Calculations on Sn3Y2Pb3S12 (space group Pmc2_1) with r2SCAN shifted to the HSE06 gap yield a static index of refraction (electronic only) of 2.89, an electronic dielectric constant of 8.36, a real part of the complex refractive index at 589 nm of 3.28, a Δn(λ → ∞) of 0.057, a birefringence value (Δn) at λ = 589 nm of 0.163 and a direct-transition absorption onset at α = 1 × 10⁴ cm⁻¹ of 1.93 eV.
With r2SCAN+rVV10 shifted to the HSE06 gap, we obtain for CsLiDy2S4 (space group Cmcm) a static index of refraction (electronic only) of 2.25, an electronic dielectric constant of 5.07, a real part of the complex refractive index at 589 nm of 2.36, a Δn(λ → ∞) of 0.046, a birefringence value (Δn) at λ = 589 nm of 0.062 and an Abbe value of 15.
With r2SCAN shifted to the HSE06 gap, we obtain for NaTi2O6As (space group C2/c) a static index of refraction (electronic only) of 1.96, an electronic dielectric constant of 3.86, a real part of the complex refractive index at 589 nm of 2.02, a Δn(λ → ∞) of 0.175, a birefringence value (Δn) at λ = 589 nm of 0.198 and an Abbe value of 25.
With r2SCAN+U shifted to the HSE06 gap, we obtain for Cs2CrH4F10 (space group P21/c) a static index of refraction (electronic only) of 1.46, an electronic dielectric constant of 2.14, a real part of the complex refractive index at 589 nm of 1.48, a Δn(λ → ∞) of 0.072, a birefringence value (Δn) at λ = 589 nm of 0.079 and an Abbe value of 51.
Calculations on ZnNiMoO9P2 (space group Pnma) with r2SCAN+U shifted to the HSE06 gap yield a static index of refraction (electronic only) of 1.87, an electronic dielectric constant of 3.50, a real part of the complex refractive index at 589 nm of 1.94, a Δn(λ → ∞) of 0.044, a birefringence value (Δn) at λ = 589 nm of 0.041 and a direct-transition absorption onset at α = 1 × 10⁴ cm⁻¹ of 2.41 eV.
Calculations on AuLiSe (space group Fddd) with r2SCAN shifted to the HSE06 gap yield a static index of refraction (electronic only) of 2.56, an electronic dielectric constant of 6.54, a real part of the complex refractive index at 589 nm of 2.77, a Δn(λ → ∞) of 0.030, a birefringence value (Δn) at λ = 589 nm of 0.055 and a direct-transition absorption onset at α = 1 × 10⁴ cm⁻¹ of 2.75 eV.
With r2SCAN+U+rVV10 shifted to the HSE06 gap, we obtain for CrNaRb2Cl6 (space group Fm-3m) a static index of refraction (electronic only) of 1.74, an electronic dielectric constant of 3.03, a real part of the complex refractive index at 589 nm of 1.78, an Abbe value of 28, a direct-transition absorption onset at α = 1 × 10⁴ cm⁻¹ of 4.23 eV and a calculated optical absorption onset relative to E_g of 0.36 eV.
With r2SCAN shifted to the HSE06 gap, we obtain for Y4O4Se3 (space group Amm2) a static index of refraction (electronic only) of 2.71, an electronic dielectric constant of 7.32, a real part of the complex refractive index at 589 nm of 3.42, a Δn(λ → ∞) of 1.237, a birefringence value (Δn) at λ = 589 nm of 2.647 and a direct-transition absorption onset at α = 1 × 10⁴ cm⁻¹ of 2.30 eV.
Calculations on Sn4GeS6 (space group Cc) with r2SCAN+rVV10 shifted to the HSE06 gap yield a static index of refraction (electronic only) of 2.84, an electronic dielectric constant of 8.08, a real part of the complex refractive index at 589 nm of 3.36, a Δn(λ → ∞) of 0.246, a birefringence value (Δn) at λ = 589 nm of 0.567 and a direct-transition absorption onset at α = 1 × 10⁴ cm⁻¹ of 1.91 eV.
With r2SCAN shifted to the HSE06 gap, we obtain for Ca3SF3 (space group R-3) a static index of refraction (electronic only) of 2.03, an electronic dielectric constant of 4.12, a real part of the complex refractive index at 589 nm of 2.70, a Δn(λ → ∞) of 0.048, a birefringence value (Δn) at λ = 589 nm of 0.550 and a direct-transition absorption onset at α = 1 × 10⁴ cm⁻¹ of 2.18 eV.
Calculations on NpNa2Cs3Cl9 (space group P-3m1) with r2SCAN+rVV10 shifted to the HSE06 gap yield a static index of refraction (electronic only) of 1.69, an electronic dielectric constant of 2.86, a real part of the complex refractive index at 589 nm of 1.73, a Δn(λ → ∞) of 0.011, a birefringence value (Δn) at λ = 589 nm of 0.016 and a direct-transition absorption onset at α = 1 × 10⁴ cm⁻¹ of 3.11 eV.
Calculations on Ca3B2N4 (space group Cmce) with r2SCAN shifted to the HSE06 gap yield a static index of refraction (electronic only) of 1.97, an electronic dielectric constant of 3.89, a real part of the complex refractive index at 589 nm of 2.03, a Δn(λ → ∞) of 0.036, a birefringence value (Δn) at λ = 589 nm of 0.040 and an Abbe value of 24.
With r2SCAN shifted to the HSE06 gap, we obtain for Ga2CdSeS3 (space group P1) a static index of refraction (electronic only) of 2.37, an electronic dielectric constant of 5.61, a real part of the complex refractive index at 589 nm of 2.50, a Δn(λ → ∞) of 0.026, a birefringence value (Δn) at λ = 589 nm of 0.029 and an Abbe value of 14.
Calculations on ScAlO3 perovskite (space group Pnma) with r2SCAN shifted to the HSE06 gap yield a static index of refraction (electronic only) of 1.94, an electronic dielectric constant of 3.75, a real part of the complex refractive index at 589 nm of 1.96, a Δn(λ → ∞) of 0.045, a birefringence value (Δn) at λ = 589 nm of 0.049 and an Abbe value of 51.
Calculations on C14H18O3 (space group P21) with r2SCAN+rVV10 shifted to the HSE06 gap yield a static index of refraction (electronic only) of 1.69, an electronic dielectric constant of 2.85, a real part of the complex refractive index at 589 nm of 1.72, a Δn(λ → ∞) of 0.190, a birefringence value (Δn) at λ = 589 nm of 0.215 and an Abbe value of 32.
With r2SCAN+rVV10 shifted to the HSE06 gap, we obtain for Sr3Na2Cl8 (space group C2/m) a static index of refraction (electronic only) of 1.59, an electronic dielectric constant of 2.53, a real part of the complex refractive index at 589 nm of 1.61, a Δn(λ → ∞) of 0.019, a birefringence value (Δn) at λ = 589 nm of 0.020 and an Abbe value of 47.
Calculations on Zn4RhLa (space group F-43m) with r2SCAN shifted to the HSE06 gap yield a static index of refraction (electronic only) of 5.36, an electronic dielectric constant of 28.8, a real part of the complex refractive index at 589 nm of 5.31, a direct-transition absorption onset at α = 1 × 10⁴ cm⁻¹ of 0.97 eV, a calculated optical absorption onset relative to E_g of 0.43 eV and a direct-transition absorption onset at α = 10 × 10⁴ cm⁻¹ of 1.13 eV.
Calculations on Cu2GdCeO2S2 (space group P4mm) with r2SCAN shifted to the HSE06 gap yield a static index of refraction (electronic only) of 2.36, an electronic dielectric constant of 5.55, a real part of the complex refractive index at 589 nm of 2.44, a Δn(λ → ∞) of 0.094, a birefringence value (Δn) at λ = 589 nm of 0.120 and a direct-transition absorption onset at α = 1 × 10⁴ cm⁻¹ of 2.70 eV.
With r2SCAN shifted to the HSE06 gap, we obtain for scheelite-type Mo2LaNaO8 (space group I-4) a static index of refraction (electronic only) of 2.05, an electronic dielectric constant of 4.21, a real part of the complex refractive index at 589 nm of 2.10, a Δn(λ → ∞) of 0.050, a birefringence value (Δn) at λ = 589 nm of 0.055 and an Abbe value of 28. In experiments on Mo2LaNaO8 (I41/a), the refractive index is 1.97 (single crystal, approximate, 1-10% Nd-doped laser crystal).
With r2SCAN+rVV10 shifted to the HSE06 gap, we obtain for C24H24FeN6O2S2 (space group P-1) a static index of refraction (electronic only) of 1.85, an electronic dielectric constant of 3.43, a real part of the complex refractive index at 589 nm of 2.00, a Δn(λ → ∞) of 0.548, a birefringence value (Δn) at λ = 589 nm of 0.728 and a direct-transition absorption onset at α = 1 × 10⁴ cm⁻¹ of 2.22 eV.
Calculations on Ca9Fe2N8 (space group C2/m) with r2SCAN shifted to the HSE06 gap yield a static index of refraction (electronic only) of 3.75, an electronic dielectric constant of 14.1, a real part of the complex refractive index at 589 nm of 2.56, a Δn(λ → ∞) of 1.212, a birefringence value (Δn) at λ = 589 nm of 0.365 and a direct-transition absorption onset at α = 1 × 10⁴ cm⁻¹ of 0.38 eV.
With r2SCAN shifted to the HSE06 gap, we obtain for AmCs3F7 (space group Cm) a static index of refraction (electronic only) of 1.50, an electronic dielectric constant of 2.24, a real part of the complex refractive index at 589 nm of 1.51, a Δn(λ → ∞) of 0.016, a birefringence value (Δn) at λ = 589 nm of 0.018 and an Abbe value of 56.
With r2SCAN+U shifted to the HSE06 gap, we obtain for MgZn2Mn3O8 (space group P1) a static index of refraction (electronic only) of 2.20, an electronic dielectric constant of 4.83, a real part of the complex refractive index at 589 nm of 2.32, a Δn(λ → ∞) of 0.162, a birefringence value (Δn) at λ = 589 nm of 0.180 and a direct-transition absorption onset at α = 1 × 10⁴ cm⁻¹ of 2.58 eV.
Calculations on AgP2F12 (space group P-1) with r2SCAN+rVV10 shifted to the HSE06 gap yield a static index of refraction (electronic only) of 1.51, an electronic dielectric constant of 2.28, a real part of the complex refractive index at 589 nm of 1.54, a Δn(λ → ∞) of 0.136, a birefringence value (Δn) at λ = 589 nm of 0.175 and an Abbe value of 18.
With r2SCAN+rVV10 shifted to the HSE06 gap, we obtain for Cs3AgHg2Cl8 (space group P-3m1) a static index of refraction (electronic only) of 1.84, an electronic dielectric constant of 3.37, a real part of the complex refractive index at 589 nm of 1.91, a Δn(λ → ∞) of 0.066, a birefringence value (Δn) at λ = 589 nm of 0.056 and a direct-transition absorption onset at α = 1 × 10⁴ cm⁻¹ of 3.08 eV.
Calculations on Ca2AsP (space group P-6m2) with r2SCAN+rVV10 shifted to the HSE06 gap yield a static index of refraction (electronic only) of 2.91, an electronic dielectric constant of 8.49, a real part of the complex refractive index at 589 nm of 3.66, a Δn(λ → ∞) of 0.687, a birefringence value (Δn) at λ = 589 nm of 1.967 and a direct-transition absorption onset at α = 1 × 10⁴ cm⁻¹ of 0.85 eV.
Calculations on C12H10N2O3 (space group P-1) with r2SCAN+rVV10 shifted to the HSE06 gap yield a static index of refraction (electronic only) of 1.82, an electronic dielectric constant of 3.31, a real part of the complex refractive index at 589 nm of 1.89, a Δn(λ → ∞) of 0.445, a birefringence value (Δn) at λ = 589 nm of 0.534 and an Abbe value of 13.
With r2SCAN+U+rVV10 shifted to the HSE06 gap, we obtain for AlVCl6 (space group C2/c) a static index of refraction (electronic only) of 1.86, an electronic dielectric constant of 3.45, a real part of the complex refractive index at 589 nm of 1.90, a Δn(λ → ∞) of 0.061, a birefringence value (Δn) at λ = 589 nm of 0.072 and an Abbe value of 25.
Calculations on Cs2GeI2Br2 (space group I4/mmm) with r2SCAN+rVV10 shifted to the HSE06 gap yield a static index of refraction (electronic only) of 2.42, an electronic dielectric constant of 5.85, a real part of the complex refractive index at 589 nm of 2.66, a Δn(λ → ∞) of 0.645, a birefringence value (Δn) at λ = 589 nm of 0.887 and a direct-transition absorption onset at α = 1 × 10⁴ cm⁻¹ of 1.31 eV.
Calculations on CoCs2P4O12 (space group P2_1/c) with r2SCAN+U shifted to the HSE06 gap yield a static index of refraction (electronic only) of 1.56, an electronic dielectric constant of 2.45, a real part of the complex refractive index at 589 nm of 1.58, a Δn(λ → ∞) of 0.015, a birefringence value (Δn) at λ = 589 nm of 0.016 and an Abbe value of 74.
With r2SCAN shifted to the HSE06 gap + SOC, we obtain for CsKPbBr4 (space group I4mm) a static index of refraction (electronic only) of 1.93, an electronic dielectric constant of 3.73, a real part of the complex refractive index at 589 nm of 2.15, a Δn(λ → ∞) of 0.093, a birefringence value (Δn) at λ = 589 nm of 0.268 and a direct-transition absorption onset at α = 1 × 10⁴ cm⁻¹ of 1.99 eV.
Calculations on La2TlSbO7 (space group Imma) with r2SCAN shifted to the HSE06 gap yield a static index of refraction (electronic only) of 2.06, an electronic dielectric constant of 4.24, a real part of the complex refractive index at 589 nm of 2.12, a Δn(λ → ∞) of 0.012, a birefringence value (Δn) at λ = 589 nm of 0.014 and an Abbe value of 25.